Computed values

EAM (force field) gives Co7Zr in No. 187 a Voigt–Reuss–Hill shear modulus of 55.64 GPa, a Hill-averaged Young's modulus of 151.1 GPa, an elastic stiffness coefficient c11 of 246.0 GPa, an elastic stiffness coefficient c12 of 154.1 GPa, an elastic stiffness coefficient c13 of 123.4 GPa and an elastic stiffness coefficient c33 of 299.3 GPa.
PET-OMat-S (machine-learned potential) predicts that Ag3Co4Ir in No. 156 has a Voigt–Reuss–Hill shear modulus of 49.35 GPa, a Hill-averaged Young's modulus of 133.4 GPa, an elastic stiffness coefficient c11 of 260.1 GPa, an elastic stiffness coefficient c12 of 129.5 GPa, an elastic stiffness coefficient c13 of 89.33 GPa and an elastic stiffness coefficient c33 of 220.6 GPa.
MACE-MPA-0 (machine-learned potential) gives Ag2Co4MoTi in No. 115 a Voigt–Reuss–Hill shear modulus of 55.54 GPa, a Hill-averaged Young's modulus of 149.4 GPa, an elastic stiffness coefficient c11 of 205.6 GPa, an elastic stiffness coefficient c12 of 164.1 GPa, an elastic stiffness coefficient c13 of 126.3 GPa and an elastic stiffness coefficient c33 of 208.6 GPa.
PET-OMat-S (machine-learned potential) gives MnAu5 in Cmmm a Voigt–Reuss–Hill shear modulus of 21.38 GPa, a Hill-averaged Young's modulus of 60.77 GPa, a νH of 0.421, an isotropic aggregate VP of 3.088 km s⁻¹, a polycrystalline shear wave velocity of 1.140 km s⁻¹ and a Debye temperature (elastic) of 148.4 K.
LDA gives Cs2KHfOF5 in I4mm a Voigt–Reuss–Hill shear modulus of 21.88 GPa, a Hill-averaged Young's modulus of 57.07 GPa, an elastic stiffness coefficient c11 of 75.50 GPa, an elastic stiffness coefficient c12 of 47.97 GPa and an elastic stiffness coefficient c13 of 23.45 GPa.
PET-OMat-S (machine-learned potential) predicts that ZrRuCoAl in F-43m has a Voigt–Reuss–Hill shear modulus of 87.12 GPa, a Hill-averaged Young's modulus of 224.7 GPa, an elastic stiffness coefficient c11 of 300.9 GPa, an elastic stiffness coefficient c12 of 116.3 GPa, an elastic stiffness coefficient c44 of 83.81 GPa and a νH of 0.289.
PET-MAD-S 1.6 (machine-learned potential) gives Mg5La2Si3 in No. 99 a Voigt–Reuss–Hill shear modulus of 38.43 GPa, a Hill-averaged Young's modulus of 94.90 GPa, an elastic stiffness coefficient c11 of 109.2 GPa, an elastic stiffness coefficient c12 of 42.99 GPa, an elastic stiffness coefficient c13 of 34.22 GPa and an elastic stiffness coefficient c33 of 97.46 GPa.
PET-OMat-S (machine-learned potential) predicts that SnGeSi4N8 in I-4 has a Voigt–Reuss–Hill shear modulus of 112.8 GPa, a Hill-averaged Young's modulus of 287.9 GPa, an elastic stiffness coefficient c11 of 319.6 GPa, an elastic stiffness coefficient c12 of 159.0 GPa, an elastic stiffness coefficient c13 of 169.3 GPa and an elastic stiffness coefficient c33 of 293.7 GPa.